At the perturbation theory (r2SCAN) level, ZrAuAl [F$\bar{4}$3m, No. 216] (temperature: 900, bands: hse06, carriers: holes, doping: 19) shows an ε$_{inf}$ specified in the AMSET settings of 19.6. According to r2SCAN+U, Li$_3$MnF$_6$ [P1, No. 1] has a modulus of rigidity of 30 GPa and a modulus of elasticity of 77 GPa.